Zr6N5 (C2/m); r²SCAN; mean interband contribution to Im ε between 800 and 2500 nm 46.0; volume-normalized absorption cross-section of a small spherical particle in water, averaged over λ = 700–1350 nm 3.7 μm² per μm³; volume-normalized absorption cross-section of a small spherical particle in water, averaged over λ = 400–700 nm 21.3 μm² per μm³
Fe8Ga (I4/mmm); r²SCAN; bandwidth of hyperbolic dispersion 0.00 eV; C* value in CIELAB colour space 6; L* value 79.2; a* (CIE 1976 L*a*b*) -3; b* color value (+ yellow, − blue) 5; smallest principal value of ħω_p 5.32 eV
antimony trisulfide (Sb2S3) (P2_1/c); HSE06+D3; computed smallest direct gap 1.96 eV; theoretical density 4.72 g/cm^3; E_compound − E_competing phases 43 meV atom⁻¹ [observed: Sb2S3 (Pnma): smallest direct gap = 1.72 eV (single crystal, direct, optical absorption), density = 4.64 g/cm³ (288 to 298 K)]
NiGa2Se4 (P-3m1); r²SCAN; modulus of rigidity 18 GPa; Young's modulus of elasticity 44 GPa